DFT results

Mn3CuSn2S8 in R3m, neutral Cu-on-S antisite (4-fold site), 28-atom cell, from the pure elements / r²SCAN (remark: doubtful: it relaxed to a cell whose proportions differ from the given one's by over 8%) / E_f 2.9 eV
tetragonal GaInZn₂Sr(100) surface in I4mm, 4.4 Å thick film / GGA-PBEsol / DOS within ~0.2 eV of EF 0.659 states/eV per atom
L12 Ga₃Sc, Cd-for-Ga substitution, 1-in-24 replacement / GGA-PBEsol / DOS within ~0.4 eV of EF 0.343 states/eV per atom
trigonal ordered ZnS₀.₆₂₅Te₀.₃₇₅ in P3m1 / B3LYP / theoretical largest eigenvalue gap in the neighborhood of the Fermi level 1.445 eV / theoretical E_gap (HOMO-LUMO) 1.445 eV